Within LDA, monoclinic BaHfSbP in Cm, monoclinic is found to have a DOS near EF (about ±0.4 eV) of 0.305 states/eV per atom.
Within HSEsol, orthorhombic Hf2CrIn in Cmmm, orthorhombic is found to have a DOS near EF (about ±0.4 eV) of 0.404 states/eV per atom.
orthorhombic W3Rh5 in Amm2, orthorhombic was studied in r2SCAN+SOC, where its DOS near EF (about ±0.4 eV) equals 0.727 states/eV per atom.
Within r2SCAN+SOC, hexagonal TiMo2AlC2 in P63/mmc, hexagonal is found to have a DOS near EF (about ±0.4 eV) of 0.429 states/eV per atom.
Within r2SCAN, tetragonal Zr4CoNi in I422, tetragonal is found to have a DOS near EF (about ±0.4 eV) of 1.126 states/eV per atom.
tetragonal AgPt in P4/mmm, tetragonal (periodic 1/1 multilayer) was studied in optB86b-vdW, where its DOS near EF (about ±0.4 eV) equals 0.837 states/eV per atom, its polarization-averaged intraband plasma energy equals 6.768 eV, its Drude ħω_p (ab-plane component) equals 7.529 eV, its intraband plasma frequency ωp (E ∥ c) equals 4.904 eV, its direction-averaged ρλ equals 8.613 10⁻¹⁶ Ω m² and its resistivity–mean free path product in the basal plane equals 6.944 10⁻¹⁶ Ω m².
Ca9Te2Se in C2/m was studied in PBEsol, where its DOS near EF (about ±0.4 eV) equals 0.807 states/eV per atom, its modulus of rigidity (Hill average) equals 10.20 GPa, its VRH-averaged elastic modulus E equals 26.66 GPa, its Poisson's ratio (Voigt–Reuss–Hill average) equals 0.307, its polycrystalline P-wave velocity equals 3.752 km/s and its polycrystalline shear wave velocity equals 1.981 km/s.
SnCGeSi5 in Pmm2 was studied in LAK, where its DOS near EF (about ±0.4 eV) equals 0.067 states/eV per atom.
Within r2SCAN+SOC, orthorhombic Ge2Si5C in Amm2, orthorhombic is found to have a DOS near EF (about ±0.4 eV) of 0.072 states/eV per atom.
Within SCAN, orthorhombic IrSiGe in Pmn21, orthorhombic is found to have a DOS near EF (about ±0.4 eV) of 0.357 states/eV per atom.
orthorhombic LaYInAl in Imm2, orthorhombic was studied in r2SCAN, where its DOS near EF (about ±0.4 eV) equals 0.478 states/eV per atom.
orthorhombic LiAgO in Cmmm, orthorhombic was studied in r2SCAN, where its DOS near EF (about ±0.4 eV) equals 0.090 states/eV per atom and its highest Gamma-point phonon wavenumber of the calculated cell equals 636.1 cm⁻¹.
tetragonal LaW2SiGeC in P4mm, tetragonal was studied in rev-vdW-DF2, where its DOS near EF (about ±0.4 eV) equals 0.454 states/eV per atom and its enthalpy of mixing ΔH_mix from the P4/mmm end members LaW2Si2C and LaW2Ge2C equals -5.444 meV per atom.
Within SOGGA, orthorhombic TiIr in Cmmm, orthorhombic is found to have a DOS near EF (about ±0.4 eV) of 0.752 states/eV per atom.
monoclinic IrTeS2 in C2/m, monoclinic was studied in r2SCAN, where its DOS near EF (about ±0.4 eV) equals 0.277 states/eV per atom and its highest Gamma-point phonon wavenumber of the calculated cell equals 382.5 cm⁻¹.
Within PBEsol+SOC, monoclinic Ti2Al3Ag3 in Pm, monoclinic (remark: doubtful: the cells may differ in a second way, such as a distortion that only some of them made, so their differences needn't come from the stated change) is found to have a DOS near EF (about ±0.4 eV) of 0.587 states/eV per atom.
monoclinic Y4Hf3ZrPb4 in C2/m, monoclinic was studied in HSE06, where its DOS near EF (about ±0.4 eV) equals 0.942 states/eV per atom.
Within vdW-DF-cx, Pt2Si in I4/mmm is found to have a DOS near EF (about ±0.4 eV) of 0.273 states/eV per atom.
Experimentally, unstrained MnPd (CuAuI type, P4/mmm) has an ordered moment of 4.4 μB (for Mn, 298 K, neutron diffraction). L10 MnPd in P4/mmm (-2.25% uniaxial strain along [110], other dimensions held) was studied in LDA, where its DOS near EF (about ±0.4 eV) equals 0.654 states/eV per atom, its maximum local spin moment equals 3.417 μB, its strain energy per atom equals 7.069 meV per atom and its longitudinal stress in uniaxial tension (+) or compression (−) equals -7.612 GPa.
monoclinic ordered ScAl0.25Ga0.75 in Cm, monoclinic was studied in PBEsol, where its DOS near EF (about ±0.4 eV) equals 0.897 states/eV per atom and its highest Gamma-point phonon wavenumber of the calculated cell equals 343.8 cm⁻¹.
tetragonal MgZn3Zr4Rh4 in I4mm, tetragonal (uniaxial strain ∥ [001]: -2.4%) was studied in r2SCAN, where its DOS near EF (about ±0.4 eV) equals 0.585 states/eV per atom, its strain energy per atom equals 4.175 meV per atom and its longitudinal stress in uniaxial tension (+) or compression (−) equals -3.485 GPa.
cubic Ru3Pt in Pm-3m, cubic was studied in v2-sregTM, where its DOS near EF (about ±0.4 eV) equals 1.048 states/eV per atom.
Within AM05, orthorhombic TaV2Ir3Rh3Zn3 in Imm2, orthorhombic is found to have a DOS near EF (about ±0.4 eV) of 0.599 states/eV per atom.
Within WC, In3Al2GaP6 in C2/m is found to have a DOS near EF (about ±0.4 eV) of 0.455 states/eV per atom.